Simulation summary

rhombohedral KZn2(BO3)Cl2 (R32), at 300 K / DFT (r2SCAN) / cutoff frequency for 90% of the phonon heat transport 143 1/cm
NASICON-type calcium titanium phosphate, at 300 K / DFT (r2SCAN) / cutoff frequency for 90% of the phonon heat transport 321 1/cm